{"compound": "Al6SbPAs4", "space_group": "Cm", "method": "PBEsol", "ε(0)": 12}
{"compound": "magnesium lead fluoride (Mg2PbF6)", "space_group": "#162", "method": "PBEsol", "ε(0)": 9}
{"compound": "SnSi2N4", "space_group": "#11", "method": "PBEsol", "ε(0)": 10}
{"compound": "La4Cs4Se3STe4", "space_group": "R3m", "method": "PBEsol", "ε(0)": 13}